DFT results

Within RPBE-D3(0) on r²SCAN+rVV10 geometries, one Br atom on free-standing monolayer h-BN with a divacancy (at the transition state for passing through) (remark: bonds of the sheet break open) is found to have a net spin moment of 1 μB.
Li on Hf's site in monoclinic HfO2 [P21/c] was studied in r²SCAN with HSE06 band edges + a polaron self-interaction correction (remark: a charge may not be stable; the host's gap may be too narrow; the carriers probably lie mostly on the host's atoms), where its transition level above valence band (-2/-3) equals 1.60 eV and its transition level below conduction band (-2/-3) equals 4.09 eV.
amorphous indium gallium zinc oxide (In:Ga:Zn = 5:1:6 in atomic ratio) with interstitial hydrogen (charge -1, as a hydroxyl whose O is bonded to Zn at 1.94 Å, In at 2.13 Å, with the next O 1.81 Å from H) was studied in r2SCAN meta-GGA (remark: a learned potential made the glass; this method's wavenumbers just missed their lab check), where its harmonic O-H stretch wavenumber equals 3409 cm-1, its O-H bond length equals 0.979 Å and its Bader charge of H equals 0.61 e.
An O atom (neighbours Ga at 1.81 Å (which has 4 O), Zn at 1.95 Å (4 O), In at 2.12 Å (4 O); 4.93 Å from the defect) at an O vacancy holding one H (charge 0; as H on metal; the missing O was bonded to 1 In, 1 Ga and 1 Zn; nearest metals Zn at 1.8 Å, In at 2.4 Å, Ga at 2.8 Å, In at 3.2 Å and Zn at 3.4 Å) in InGaZnO4 in a low-density amorphous state at 5.53 g/cm³ was studied in HSE06 on r²SCAN geometries (remark: a learned potential made the glass; it may ionize in a larger cell; this form is never the stable one in HSE06), where its net s spin on the atom (in its PAW sphere) equals 0.011 electrons and its net p spin on the atom (in its PAW sphere) equals 0.075 electrons.
The Co_i defect in cubic SrTiO3 [No. 221] was studied in DD-RSH-CAM (remark: a lower state may be missing; the carriers may be the host's own; a charge may not be stable; a further charge may be stable; this method missed its lab check), where its highest stable charge equals 5 e.
a slab model of the orthorhombic Pca21 Hf0.5Zr0.5O2 (011) surface (free-standing, 8 cation layers) (polar axis c, Hf and Zr in alternate planes, with 1 × (O replaced by NH) on each face per 37 Å² cell, faces named by its polarization as cut) was studied in r²SCAN on r²SCAN+rVV10 geometries (remark: not checked against measurements), where its energy of the crystal that it was cut from relative to the bulk monoclinic (P21/c) phase equals 54.6 meV per cation.
An O atom (in CH3O; bonded to C, and to 3 La of the surface; accepting an H bond from O) of reacted MeOH (split into CH3O (on La) and H (on La and O)) on adsorbate-free hexagonal La2O3(0001) (coverage 0.83 per nm²) was studied in HSE06 ΔSCF on r²SCAN+rVV10 geometries (remark: its lab check passed, but had no case like this; the substrate's O line converged slowly; other products may be lower; a little less sure, as it converged slowly), where its core-level O 1s binding-energy shift (relative to the substrate's own line) equals 1.90 eV.
A free-standing (110) nanofilm (thickness 1.75 nm) of Rh [No. 225] (13 atomic layers) was studied in RPBE on rescaled r²SCAN geometries (remark: functionals differ widely on its moments), where its density of states at the Fermi level equals 1.53 states/(eV atom).
The reaction Ru(EtCp)2 → C14H17Ru* + H* (by C-H scission; Ru(EtCp)2 = bis(ethylcyclopentadienyl)ruthenium) at a full inhibitor layer of aniline (bound by aniline → C6H6N* + ½ H2; 2.0 per nm²) on bare W(110) (1.48 nm² cell) was studied in r²SCAN+rVV10, where its reacting C-H distance at the transition state equals 1.37 Å, its reacting H-W distance at the transition state equals 2.41 Å and its reacting C-W distance at the transition state equals 2.35 Å.
Within ωB97M-V//PBE0-D3(BJ), the gas-phase reaction CH3CH2CH2N(CH3)CH3 → HN(CH3)2 + CH3CHCH2 (remark: this method missed its lab check on main-group barriers) is found to have an activation enthalpy at 298 K (one step) of 280.6 kJ/mol.
Within r2SCAN meta-GGA, a regular O atom near the interface of amorphous Al2O3 on amorphous InGaZnO4 (1.4 Å into the amorphous Al2O3 from interface 2, total charge +1, reaction: among the atoms of O-H, a step that breaks In-O, In-O, In-O, Zn-O, O-Al, O-H, Al-O and Al-O and forms In-O, In-O, In-O, O-Al, O-Al and O-H) (remark: one path at one site in one model; a more direct path may be much lower; may include a change elsewhere in the stack; an end point may not be fully relaxed; not checked against measurements) is found to have a forward barrier of 1.90 eV.
Within rev-vdW-DF2, the dissociation of adsorbed cyclo[C(CH2CH3)(SiI3)CHCHCHCH] into adsorbed EtCp and SiI3 on the Ni-terminated δ-Ni2Si(100) surface (lattice parameters b < a < c) (remark: this method missed its lab check; the path may rise further; only an estimate, as no saddle converged; further bonds break past the saddle) is found to have an activation barrier from the adsorbed reactant of 0.25 eV and an energy of the transition state relative to the gas-phase reactant of -1.82 eV.
the gas-phase dissociative electron attachment e⁻ + C5F10O → (CF3)2CFCO⁻ (as loosely held pieces) + CF3 (parent molecule: perfluoro(3-methyl-2-butanone)) was studied in ωB97M-V//ωB97X-D3(BJ) (remark: not checked against measurements), where its thermochemical threshold energy at 0 K equals 0.86 eV.
Within ωB97M(2)//PBE0-D3(BJ), the gas-phase reaction GeH3Me → GeH2 + CH4 (remark: the same calculation in ωB97M-V missed its lab check) is found to have an activation enthalpy at 298 K (one step) of 260.8 kJ/mol.
a 3-layer stack of MoSi2N4 in AbBcBbA BcCaCcB AbBcBbA stacking (sites lettered from the bottom, anions in capitals) was studied in r²SCAN+rVV10, where its spacing between the facing atomic planes of layers 1 and 2 (from the bottom) equals 2.993 Å and its spacing between the facing atomic planes of layers 2 and 3 (from the bottom) equals 2.993 Å.
ZrCu2P2 [No. 164] (r2SCAN structure) was studied in r²SCAN + spin-orbit coupling + Boltzmann transport with a constant mean free path (remark: not checked against measurements), where its transverse orbital magnetoresistance Δρ/ρ (averaged over three axes, with field times mean free path at 100 T nm) equals 2.5 %, its transverse orbital magnetoresistance Δρ/ρ (averaged over three axes, with field times mean free path at 1000 T nm) equals 87 %, its longitudinal orbital magnetoresistance Δρ/ρ (averaged over three axes, with field times mean free path at 100 T nm) equals 1.1 % and its longitudinal orbital magnetoresistance Δρ/ρ (averaged over three axes, with field times mean free path at 1000 T nm) equals 31 %.
Mg-Ta co-doped h-BN-like AlN (33.3% Mg, 16.7% Ta of cation sites), constrained to be planar (stress-free, one quasi-random Al24Mg16Ta8N48 cell) was studied in r²SCAN+rVV10 (remark: the same calculation in HSE06 missed its lab check), where its calculated band gap (counting any defect levels) equals 1.59 eV.
Within r²SCAN with HSE06 band edges, the Cu_Mg defect in normal spinel MgAl2O4 (remark: this method missed its lab check on levels) is found to have a zero phonon line (hole capture at charge -1) of 4.05 eV, a relaxation energy (hole capture at charge -1) of 0.92 eV, a mean phonon energy (hole capture at charge -1) of 87 meV, a lower bound on the Huang Rhys factor (hole capture at charge -1) of 10.6, a classical barrier to nonradiative capture (hole capture at charge -1) of 2.66 eV and an emission width at 300 K (hole capture at charge -1) of 0.69 eV.
atomic H adsorbed on Si-terminated Mo3Si(110) precovered with 7.4 Br per nm² (1.35 nm² cell) was studied in rev-vdW-DF2, where its shortest bond from adsorbate H to surface Mo equals 1.90 Å.
Within ωB97X-D3(BJ), gaseous AsI2⁺ (singlet, cation of: arsenic diiodide) is found to have a harmonic wavenumber (mode 1 of 3 in ascending order) of 94 cm-1, a harmonic wavenumber (mode 2 of 3 in ascending order) of 301 cm-1 and a harmonic wavenumber (mode 3 of 3 in ascending order) of 317 cm-1.
Within r²SCAN+rVV10, GaN in the zinc blende structure with magnesium occupying 8.33% of the cation sites and oxygen 8.33% of the anion sites (stress-free, one quasi-random Ga44Mg4N44O4 cell) is found to have an effective coordination number of N of 4.0 and a mean bond length of N of 1.943 Å.
Within transition-state theory on ωB97M-V//r²SCAN+rVV10, octylphosphonic acid adsorbed on methyl-terminated amorphous SiO2 with residual OH (2.8 Si-CH3 and 1.4 OH per nm²), a model of SiOCH (2.90 nm² cell) (remark: not checked against measurements; one patch of a glass that a learned potential made; the slab may have a lower form) is found to have a Arrhenius activation energy of molecular desorption (250 °C) of 1.43 eV, a log10 of the rate constant of molecular desorption in s⁻¹ (150 °C) of 3.8, a log10 of the rate constant of molecular desorption in s⁻¹ (250 °C) of 7.1, a log10 of the rate constant of molecular desorption in s⁻¹ (350 °C) of 9.3 and a log10 of the rate constant of molecular desorption in s⁻¹ (450 °C) of 10.9.
Within transition-state theory on optB88-vdW//r²SCAN+rVV10, tricarbonyl(trimethylenemethane)ruthenium adsorbed on a full inhibitor layer of butanethiol (bound by BuSH → C4H9S* + ½ H2; 5.4 per nm²), less one molecule per cell, on clean (111) surface of platinum (1.67 nm² cell, gas at 10 Pa) (remark: not checked against measurements; with estimated vibrations) is found to have a log10 of the equilibrium fractional coverage by the intact molecule, ignoring reactions (250 °C) of -6.8.
Within CCSD(T)//ωB97X-D3(BJ), the gas-phase dissociative ionization e⁻ + AsH(NMe2) → As(NMe2) + H⁺ + 2 e⁻ (remark: not checked against measurements; a ground state's spin is unsure) is found to have a thermochemical threshold energy at 0 K of 16.51 eV.
Within PBEsol (partly with r²SCAN force constants) + T-matrix and Boltzmann transport, interstitial Si in C [Fd-3m] (charge -1, 1 unpaired electron, no free-carrier scattering) (remark: the same calculation in r2SCAN missed its lab check on dopants that give free carriers; leaves out scattering by the defect's spin or reorientation; rough, as it's largely extrapolated to long waves; from a small supercell, whose images affect the defect strongly) is found to have a lattice thermal conductivity at 300 K (1e21 defects/cm³) of 154 W/(m K).
Within r²SCAN+rVV10, polar orthorhombic (Pca21) HfO2 with Sr on 3.12% of the cation sites and compensating vacancies on 1.56% of the O sites ((001) film at 0% biaxial strain, one quasi-random Hf31SrO63 cell, single domain, axis 1 the long one and 3 along the polarization as counted from fluorite) is found to have a clamped-ion piezoelectric constant e33 of 0.58 C/m², an internal-strain part of the piezoelectric constant e33 of -1.97 C/m² and a clamped-ion elastic constant C33 of 441 GPa.
CrB-type HfAl was studied in r²SCAN + spin-orbit coupling (remark: not checked against measurements), where its electron-phonon coupling constant λ equals 0.434, its transport electron-phonon coupling constant λ_tr (along a) equals 0.569, its transport electron-phonon coupling constant λ_tr (along b) equals 0.460, its transport electron-phonon coupling constant λ_tr (along c) equals 0.453 and its logarithmic average phonon energy ω_log equals 13.5 meV.
A Ru atom (bonded to 10 C) of intact adsorbed Ru(EtCp)2 on pristine (-111) facet of m-ZrO2 (coverage 0.75 per nm²) was studied in HSE06 ΔSCF on r²SCAN+rVV10 geometries (remark: not checked against measurements; less sure for a transition metal in a compound), where its core-level Ru 3d5/2 binding-energy shift (relative to Ru bonded to 10 C in gaseous Ru(EtCp)2) equals 0.11 eV.
Within r²SCAN ΔSCF on r²SCAN+rVV10 geometries, a C atom (bonded to 3 H and C; C-C 1.52 Å) of intact adsorbed Ru(EtCp)2 on pristine iridium (111) substrate (coverage 0.98 per nm²) (remark: not checked against measurements; partly dissociated, with a bond stretched by over 18%; at best metastable, as a reacted form is lower) is found to have an initial-state part of the C 1s shift (relative to C bonded to 3 H and C in gaseous Ru(EtCp)2, after adding the adsorbate-free surface's work function) of 1.52 eV.
The Mg_Ti defect in anatase TiO2 [No. 141] (charge -1, spin 1/2, about C2v symmetry, nucleus: Ti with 6 O at 1.84 to 2.07 Å, 2.07 Å from the atom with the most spin, mean of 2 alike) was studied in DD-PBE0 on HSE06 geometries (remark: this charge is never the stable one), where its isotropic ⁴⁷Ti hyperfine coupling a equals 3.06 MHz, its axial ⁴⁷Ti hyperfine coupling b (A∥ = a + 2b) equals -0.19 MHz, its quadrupole coupling eQVzz/h of ⁴⁷Ti equals 16.8 MHz and its net spin on the atom (in its Voronoi cell) equals -0.023 electrons.
Within transition-state theory on rev-vdW-DF2//r²SCAN+rVV10, the reaction SiCl4(g) → SiCl3* + Cl* (dissociative adsorption; the two halves go to the two atoms of one dimer) at whichever two nearby dimer atoms give the lowest path (bare Si and bare Si) on clean Si(001) 2×1 (2.36 nm² cell) (remark: r2SCAN+rVV10 missed its lab check on barriers) is found to have a log10 of the rate of crossing the barrier in s⁻¹ (from the gas at 1 Torr, per free site, 400 °C) of 1.9, a log10 of the rate of crossing the barrier in s⁻¹ (from the gas at 1 Torr, per free site, 600 °C) of 1.9, a log10 of the rate of crossing the barrier in s⁻¹ (from the gas at 1 Torr, per free site, 800 °C) of 1.9, a log10 of the rate of crossing the barrier in s⁻¹ (from the gas at 1 Torr, per free site, 1000 °C) of 1.9, a log10 of the rate constant of crossing the barrier in s⁻¹ (from the adsorbed state, 400 °C) of 9.8 and a log10 of the rate constant of crossing the barrier in s⁻¹ (from the adsorbed state, 600 °C) of 10.3.
Within harmonic transition-state theory on r²SCAN+rVV10//rev-vdW-DF2, the reaction Al(N(CH3)2)(EtCp)* → Al(N(CH3)2)* + (EtCp)* on Al/Ir-terminated IrAl(110) (remark: the same calculation in rev-vdW-DF2 missed its lab check on barriers) is found to have a log10 of the forward rate constant in s⁻¹ (200 °C) of 8.3, a log10 of the forward rate constant in s⁻¹ (300 °C) of 9.2, a log10 of the forward rate constant in s⁻¹ (400 °C) of 9.9 and a log10 of the backward rate constant in s⁻¹ (300 °C, per site at unit coverages) of 8.6.